Calculated properties

crystal & symmetry & system & functional & remark & defect formation energy [eV] \\
\hline
Sc6Sn2O & Fm-3m & neutral Sn vacancy, 36-atom cell, from the pure elements & DFT (LDA) & doubtful: it includes the strain energy of another functional's geometry & 3.96 \\